GGA-PBEsol predicts that ScBN2 in P3m1 has a calculated band gap of 2.18 eV.